DFT results

DFT (PBEsol) run on tetragonal rutile stannic oxide, (001)-oriented surface, 4.8 Å film finished: EA = 5.76 eV; vs measured: SnO2 (P42/mnm): electron affinity = 4.8 eV
SCAN run on vacancy-ordered double perovskite cesium hexaiodotellurate, (111)-oriented surface, 20.1 Å film finished: EA = 4.32 eV
RPBE run on wurtzite SiGe in P6₃mc, (112̄0)-oriented surface, 5.9 Å film, hydrogen-capped finished: EA = 2.74 eV
DFT (PBEsol) run on wolframite-type scandium tantalate, (001)-oriented surface, 10.3 Å film finished: EA = 3.49 eV
rVV10 run on stishovite (silicon dioxide), (101)-oriented surface, 6.8 Å film finished: EA = 2.91 eV; vs measured: SiO2 (amorphous): electron affinity = 0.9 eV (298 K)
DFT (r2SCAN) run on ZnSnN2 in Pca21, (100) surface, 5.9 Å film finished: EA = 4.65 eV
DFT (PBE) run on titania(B), (100)-oriented surface, 5.9 Å film finished: EA = 4.52 eV; vs measured: TiO2 (phase not stated): electron affinity = 4.1 eV (from conduction band minimum versus vacuum)
DFT (LDA) run on Sc2AlN3 in Cmcm, (001) surface, 6.5 Å film finished: EA = 3.25 eV
DFT (PBE) run on GeSiO₄ in P2₁, (001)-oriented surface, 7.0 Å film finished: EA = 5.04 eV
DFT (r2SCAN) run on lithium metatitanate (Li₂TiO₃) in Immm, (010)-oriented surface, 7.9 Å film finished: EA = 2.67 eV
DFT (LDA) run on germanium carbide (GeC) in P6̄m2, 2D slab, 2 layers (remark: doubtful) finished: EA = 3.25 eV
DFT (LDA) run on Hg2AsI in R3m, (11-20) surface, 6.7 Å film finished: EA = 4.17 eV
DFT (LDA) run on silicon (Si), (111)-oriented surface, 18.8 Å film, hydrogen-capped finished: EA = 3.86 eV
PBE+D3(BJ) run on BiSbTe₃ in P2/m, 2D slab, 1 layer finished: EA = 4.26 eV
PW91 run on Al₂PAs in R3m, (112̄0)-oriented surface, 5.9 Å film finished: EA = 5.03 eV
MS2 run on ZrSnS₄, 2D slab finished: EA = 6.24 eV
DFT (PBEsol) run on SrCa3O4 in R-3m, (11-20) surface, 5.2 Å film finished: EA = 1.79 eV
PBE+D3(BJ) run on SnSSe in P3m1, 2D slab, 1 layer (remark: doubtful) finished: EA = 5.40 eV
HSE06@PBE run on W2SSe3 in P2/m, sheet, 1 layer (remark: doubtful) finished: EA = 3.04 eV
DFT (PBEsol) run on germanium oxide (GeO₂), slab cut parallel to the (001) plane, about 9 Å thick finished: EA = 6.22 eV
DFT (LDA) run on cadmium(II) chloride (CdCl₂) in R3̄m, 2D slab, 5 layers finished: EA = 4.80 eV
HSE03 run on Hf₂ZrSeS₅, 2D slab finished: EA = 5.02 eV
DFT (PBEsol) run on CdO, (110) film, about 9 Å thick, with Mg for the outermost Cd finished: EA = 4.45 eV
DFT (PBE) run on Sr₂TiSnO₆ in I4/m, (100)-oriented surface, 8.4 Å film finished: EA = 3.93 eV